Simulation summary

An In atom (bonded to 5 O and 1 H; to 5 O without the defect; 1.93 Å from the defect) at interstitial H (charge -1; as H on metal; nearest metals In at 1.8 Å, In at 1.9 Å, In at 2.6 Å, Zn at 3.2 Å and In at 3.6 Å) in InGaZnO₄ (amorphous, quench rate = 270 K/ps) was studied in r2SCAN (remark: such values missed their lab check, which had only other elements; a learned potential made the glass; usually not the lowest form at this charge), where its nuclear quadrupole interaction constant C_Q(¹¹⁵In) equals -199 MHz and its electric field gradient asymmetry parameter equals 0.44.
(dimethylamino)dimethyl(3,3,3-trifluoropropyl)silane adsorbed on SiOCH model surface of methylated a-SiO₂ (2.8 Si-CH₃/nm², 1.4 OH/nm²) (supercell area 1.45 nm², p_gas = 10 Pa) was studied in transition-state theory on optB88-vdW//r2SCAN+rVV10 (remark: not checked against measurements; one patch of a glass that a learned potential made; the slab may have a lower form), where its log10 of the equilibrium fractional coverage of the molecular (non-dissociated) precursor state at 250 °C, ignoring its reactions equals -4.4.
Zn substituting for one Ru atom 2.3 Å beneath the stepped Ru(10-15) surface was studied in rev-vdW-DF2, where its Δz of Zn from the topmost clean-surface atoms (positive outward) equals -2.37 angstrom, its Zn off-centering distance equals 0.09 angstrom, its d_min(Zn–Ru) equals 2.59 angstrom, its net Bader charge of Zn equals 0.33 e and its maximal displacement magnitude among host atoms equals 0.08 angstrom.